With r2SCAN+rVV10 on rescaled rev-vdW-DF2 geometries, we obtain for Mo substituting for one Si atom at a depth of 1.6 Å in Ni/Si-terminated NiSi(010) (indices refer to a cell with b < a < c) (remark: the same calculation in rev-vdW-DF2 missed its lab check on pure metals; a host atom moved far off its site; metastable, as a structure with a displaced host atom lies lower) a substitution energy (Mo taken from solid Mo, Si returned to solid Si) of 1.78 eV and a segregation energy (from the like site 5.0 Å deep, negative if this site is favored) of -1.29 eV.
Calculations on a Ga atom (bonded to 4 O; 3.57 Å from the defect) at an O vacancy holding one H (charge -1; as H on metal; the missing O was bonded to 3 Ga; nearest metals Ga at 1.5 Å, Ga at 1.7 Å, Ga at 2.1 Å, Zn at 3.6 Å and Ga at 3.6 Å) in amorphous Ga-Zn-O with Ga:Zn = 2:1 with LAK on r2SCAN geometries (remark: such values missed their lab check; a learned potential made the glass; metals trap two of the electrons) yield a quadrupole coupling C_Q of ⁷¹Ga of -17.9 MHz.
Calculations on an O atom (of a hydroxyl; neighbours Zn at 1.92 Å (which has 4 O), Zn at 1.95 Å (4 O); H at 0.991 Å; 0.99 Å from the defect) at interstitial H (charge +1; as a hydroxyl; nearest metals Zn at 2.5 Å, Zn at 2.5 Å, Zn at 2.6 Å, Zn at 2.8 Å and Zn at 2.9 Å) in amorphous Ga-Zn oxide (Ga:Zn = 1:5) (1 eV broadening, energy scale calibrated to ZnO's measured peak) with r2SCAN with half a core hole (remark: such values missed their lab check; a learned potential made the glass; includes a lasting rearrangement of the glass) yield an onset of the O K-edge absorption (where the cross-section reaches 0.25 Mb) of 533.21 eV, a centroid of the O K-edge absorption (over 528 to 548 eV) of 540.13 eV, a peak energy of the O K-edge absorption (1st of 2 peaks) of 535.0 eV and a peak energy of the O K-edge absorption (2nd of 2 peaks) of 539.8 eV.
Calculations on the Ni_Si defect in 3C-carborundum (3C polytype, charge -1, spin 3/2, about Td symmetry, nucleus: Ni with 4 C at 1.98 Å, part of the defect and with the most spin) with r2SCAN on HSE06 geometries (remark: transition-metal guests' couplings missed their lab check; the orbital term is left out, and may be large) yield an axial ⁶¹Ni hyperfine coupling b (A∥ = a + 2b) of 0.00 MHz.
Calculations on the Y_Al–B_Al pair in aluminium nitride (charge -1, spin 1/2, about Cs symmetry, nucleus: Al with 4 N at 1.89 to 1.92 Å, 3.13 Å from the atom with the most spin, mean of 2 alike) with DFT-HSE06 (remark: the isotropic part lacks core polarization) yield an isotropic ²⁷Al hyperfine coupling a of 36.2 MHz and an axial ²⁷Al hyperfine coupling b (A∥ = a + 2b) of 1.95 MHz.
With DD-PBE0 on HSE06 geometries, we obtain for Ga on Al's site next to Mg on Al's site in alpha-Al2O3 (R-3c) (charge +2, spin 3/2, about C1 symmetry, nucleus: Al with 6 O at 1.83 to 2.00 Å, 2.0 Å from the atom with the most spin) (remark: the isotropic part lacks core polarization) an isotropic ²⁷Al hyperfine coupling a of -13.7 MHz and an axial ²⁷Al hyperfine coupling b (A∥ = a + 2b) of -0.05 MHz.
Calculations on the Cu_i–C_O pair in m-hafnium(IV) oxide (defect charge -1, O site with CN = 4, host d(O–Hf) = 2.14–2.25 Å) with DFT-r2SCAN yield a Bader charge of Hf (mean over 2 atoms 2.2 Å from the defect's centre) of 2.51 e, a Bader charge of Hf (one atom 2.3 Å from the defect's centre) of 2.52 e, a Bader charge of O (one atom 2.4 Å from the defect's centre, the lower in value of 2 sorts there) of -1.36 e, a Bader charge of O (one atom 2.4 Å from the defect's centre, the higher in value of 2 sorts there) of -1.30 e, a Bader charge of O (mean over 2 atoms 2.6 Å from the defect's centre) of -1.33 e and a Bader charge of O (one atom 2.8 Å from the defect's centre) of -1.28 e.
With DFT-r2SCAN, we obtain for the H_i–V_As pair in aluminium arsenide (charge state +2) a Bader charge of Al (one atom 2.0 Å from the defect's centre) of 2.04 e, a Bader charge of Al (mean over 3 atoms 3.1 Å from the defect's centre) of 1.89 e, a Bader charge of As (mean over 3 atoms 3.7 Å from the defect's centre) of -1.99 e, a Bader charge of As (mean over 5 atoms 4.1 Å from the defect's centre) of -1.99 e and a Bader charge of As (mean over 3 atoms 4.3 Å from the defect's centre) of -1.99 e.
With DFT-r2SCAN, we obtain for an In atom (bonded to 6 O; 2.81 Å from the defect) at interstitial H (charge +1; as a hydroxyl; nearest metals Zn at 2.4 Å, In at 2.6 Å, Zn at 2.7 Å, In at 2.7 Å and In at 2.8 Å) in amorphous In-Zn-O with In:Zn = 5:1 (remark: such values missed their lab check, which had only other elements; a learned potential made the glass) a quadrupole coupling C_Q of ¹¹⁵In of -238 MHz and a field-gradient asymmetry η of 0.88.
Calculations on the H_i–Li_Ga pair in gallium mononitride (charge +1, spin 1, about Cs symmetry, nucleus: Ga with 4 N at 1.91 to 1.99 Å and 1 Li at 2.59 Å, 1.99 Å from the atom with the most spin, mean of 2 alike) with r2SCAN on HSE06 geometries (remark: the isotropic part lacks core polarization; in a test radical the isotropic part was over 25% off the all-electron value) yield an isotropic ⁶⁹Ga hyperfine coupling a of -49.9 MHz and an axial ⁶⁹Ga hyperfine coupling b (A∥ = a + 2b) of 0.77 MHz.
Calculations on the Y_Zr–Nb_Zr pair in monoclinic zirconium(IV) oxide (P21/c) (charge 0, atom: O with 1 Nb at 1.89 Å, 1 Zr at 2.20 Å and 1 Y at 2.24 Å, 1.9 Å from the defect) with r2SCAN ΔSCF (remark: such values missed their lab check) yield a core-level O 1s binding-energy shift (relative to the same site in the perfect crystal) of 0.18 eV, a core-level O 1s binding-energy shift (relative to the mean over O's sites in the perfect crystal) of -0.05 eV, an initial-state part of the O 1s shift (relative to the same site in the perfect crystal) of 0.31 eV and a final-state (screening) part of the O 1s shift (relative to the same site in the perfect crystal) of -0.13 eV.
With CCSD(T) with measured sublimation enthalpies and rev-vdW-DF2's formation energy of the solid, we obtain for the deposition of solid NiAl by Ni(CH2CHCH2)2(g) + 3 Al(CH3)3(g) + 5/2 H2(g) → NiAl(s) + 2 Al(CH2CHCH2)(CH3)2(g) + 5 CH4(g) a reaction enthalpy at 298 K of -4.71 eV.
With RPBE ΔSCF on r2SCAN+rVV10 geometries, we obtain for a C atom (bonded to 3 H and C) of intact adsorbed BuNH2 on bare Co(0001) surface (at a coverage of 1.19/nm²) (remark: its lab check passed, but had no case like this; the hole is probably overscreened in this small cell) a core-level C 1s binding energy (from the Fermi level, calibrated to one measured line) of 284.86 eV.
With DFT-HSE06, we obtain for the Cd_Mg defect in magnesium monoxide (charge +1, spin 1/2, about D2h symmetry, nucleus: O with 5 Mg at 2.09 to 2.15 Å and 1 Cd at 2.17 Å, 3.04 Å from the atom with the most spin, mean of 2 alike) a principal ¹⁷O hyperfine value (smallest in size) of 6.89 MHz, a principal ¹⁷O hyperfine value (middle in size) of 7.07 MHz, a principal ¹⁷O hyperfine value (largest in size) of -73.3 MHz and a core-polarization part of the isotropic ¹⁷O hyperfine coupling of 22.6 MHz.
Calculations on the reaction O-Ta(NMe2)3(OH)* + H2O → O-Ta(NMe2)2(OH)2* + HNMe2 (co-reactant's ligand exchange; following O-H* + Ta(NMe2)5 → O-Ta(NMe2)4* + HNMe2 and then O-Ta(NMe2)4* + H2O → O-Ta(NMe2)3(OH)* + HNMe2; the grafted Ta is bonded to one O of the surface) on α-cristobalite SiO2(101) with 4.9 single silanols per nm² (1.63 nm² cell) with r2SCAN+rVV10 (remark: charges from the smooth valence density) yield a Bader charge of the reacting Ta atom at the transition state of 2.78 e and a Bader charge of the reacting N atom at the transition state of -1.26 e.
Calculations on randomly distributed substitutional Zn on W sites in wolfram (Im-3m) (6.0 defects per 100 lattice sites) with DFT-PBEsol yield a typical distance from Zn to the nearest Zn of 3.21 Å, a typical distance from Zn to the nearest W of 2.72 Å and a typical distance from W to the nearest W of 2.69 Å.